Simulation summary

m-HfO2, Ti on the Hf site neighboring Ca on the Hf site, charge -1, spin 1/2, about C1 symmetry, nucleus: Hf with 7 O at 2.04 to 2.21 Å, 2.17 Å from the atom with the most spin by r²SCAN on HSE06 geometries (remark: this charge is never the stable one) -> site spin magnetisation (Voronoi-cell integration) -0.006 electrons
4H-SiC, Ti on the Si site neighboring F on the C site, 4H polytype, charge 0, spin 1/2, on the hexagonal site of Si and the quasi-cubic site of C, about Cs symmetry, nucleus: Si with 4 C at 1.86 to 1.91 Å, 3.09 Å from the atom with the most spin, mean of 2 alike by r²SCAN on HSE06 geometries -> site spin magnetisation (Voronoi-cell integration) 0.011 electrons